compound; symmetry; method; D(E) averaged from about 0.2 eV below to about 0.2 eV above EF [states/eV per atom]
PbSiAs2; #160; LDA; 0.076
ZrNiSi2; Pmn21; LDA; 0.296